compound; symmetry; system; method; remark; result
PbO₂ (plumbic oxide); Pnma, #62; Fᵢ; r2SCAN; with one O atom pushed out of its site; change in cell volume induced by one extra fluorine atom 17.0 Å³
Cd₃BeSe₄; P-43m, #215; Fᵢ; r2SCAN+rVV10; -; "change in cell volume induced by one extra fluorine atom 10.4 Å³; change in total magnetization of the cell upon insertion of one F atom 0.00 μB"